r2SCAN meta-GGA predicts that Cu3BiSe4 (space group I-42m) has a cell parameter a of 5.735 angstrom, a c of 11.38 angstrom, a calculated density of 6.350 g/cm³ and an average distance from each atom to its closest neighbor of 2.439 angstrom.
DFT (PBEsol) predicts that TiO2 (space group P3121) has a cell parameter a of 5.699 angstrom, a c of 6.260 angstrom, a calculated density of 2.260 g/cm³ and an average distance from each atom to its closest neighbor of 1.804 angstrom. In the lab, TiO2 (tetragonal) shows a density of 4.25 g/cm³ (theoretical (fully dense)).